Simulation summary

* In2SbAlAs4 [P3m1]: DFT (PBEsol) ΔHf -0.1 eV atom⁻¹
* Nb3CN2 [Pmmm]: DFT (PBEsol) (remark: doubtful: it includes the strain energy of another functional's geometry) ΔHf -1.2 eV atom⁻¹
* CrNiP2 [P-3m1]: PET-OMat-S (machine-learned potential) ΔHf -0.5 eV atom⁻¹
* C3Si [P-4m2]: DFT (PBEsol) ΔHf 0.4 eV atom⁻¹